Within harmonic transition-state theory on r²SCAN+rVV10//rev-vdW-DF2, the reaction Rh(CH2CHCHCH2)(Cp)* → Rh(Cp)* + CH2CHCHCH2* on Rh(111) (remark: the same calculation in rev-vdW-DF2 missed its lab check on barriers; an adsorbate's ring lies on the surface, and has nearly left its metal; DFT didn't follow the whole path; the slab's lower magnetic state isn't used) is found to have a log10 of the forward rate constant in s⁻¹ (200 °C) of 5.4, a log10 of the forward rate constant in s⁻¹ (300 °C) of 6.7 and a log10 of the forward rate constant in s⁻¹ (400 °C) of 7.7.
the reactant complex of the gas-phase abstraction Rh(MeCp)(chd) + Br → Rh(cyclo[CH2CHCHCHCHCH])(MeCp) + HBr (doublet; chd: 1,3-cyclohexadiene) was studied in PBE0-D3(BJ)//ωB97X-D3(BJ) (remark: not checked against measurements), where its enthalpy at 298 K relative to the separated reactants equals -135.4 kJ/mol.
the gas-phase dissociative ionization e⁻ + Si(OMe)2(OiPr) → Si(OMe)2 + OiPr⁺ (rearranged) + 2 e⁻ was studied in CCSD(T)//ωB97X-D3(BJ) (remark: not checked against measurements), where its thermochemical threshold energy at 0 K equals 8.60 eV.
Within HSE06 ΔSCF on r²SCAN+rVV10 geometries, an N atom (in a molecule with no bond to the surface; bonded to H, N and C) of intact adsorbed benzotriazole on Si(100)-(2×1), with one OH and one H on each dimer, and every OH on the same side of the row (coverage 0.85 per nm²) (remark: its lab check passed, but had no case like this; the surface is metastable, as it has a lower form; less sure, as electrons probably drifted into a level that the hole pulls down) is found to have a core-level N 1s binding energy (from the vacuum level of the adsorbate-free surface, calibrated to one measured line) of 406.49 eV.